Calculated properties

Formula & Case & Method & Remark & ΔE_rxn (species adsorbed separately) [eV] \\
\hline
the reaction Si2H6* → SiH3SiH2* + H* on Ni/Si-terminated NiSi(111) precovered with 1.9 (Cp) per nm² & 1.54 nm² cell & r2SCAN+rVV10//rev-vdW-DF2 & not checked against measurements & -1.47 \\